Simulation summary

r2SCAN+rVV10//rev-vdW-DF2 predicts that iridium deposition via IrH(PF3)4(g) + 1/4 HCHO(g) → Ir(s) + 4 PF3(g) + 1/4 CH4(g) + 1/4 H2O(g) (remark: this method missed its lab check, putting depositions too far uphill) has a reaction energy (electronic) of 2.39 eV, a reaction free energy ΔG(T = 200 °C, p_i = 1 bar for each gas) of -0.26 eV, a reaction free energy ΔG(T = 300 °C, p_i = 1 bar for each gas) of -0.77 eV and a reaction free energy ΔG(T = 400 °C, p_i = 1 bar for each gas) of -1.27 eV.
rev-vdW-DF2 predicts that the reaction MoO2Cl2(g) + H2(g) → Mo(s) + O2(g) + 2 HCl(g) (remark: this method missed its lab check, putting depositions too far uphill) has a reaction energy (electronic) of 5.36 eV, a reaction free energy ΔG(T = 200 °C, p_i = 1 bar for each gas) of 4.70 eV, a reaction free energy ΔG(T = 300 °C, p_i = 1 bar for each gas) of 4.57 eV and a reaction free energy ΔG(T = 400 °C, p_i = 1 bar for each gas) of 4.43 eV.